{"compound": "orthorhombic dicalcium silicide", "method": "r²SCAN", "EPC constant λ at an n-type doping level of 0.05 electrons/atom (r2SCAN)": 0.18, "ω_log (r2SCAN, electron doping of 0.05 e/atom) [meV]": 15.6, "superconducting T_c from an anisotropic r2SCAN calculation with 0.05 extra electrons/atom [K]": 0.0, "superconducting critical temperature T_c with 0.05 added electrons per atom in r2SCAN [K]": 0.0}